First-principles data

Calculations on As1 Pd1 S1 (Pbcn) with DFT-r2SCAN yield a r2SCAN Eg w/o SOC of 0.81 eV.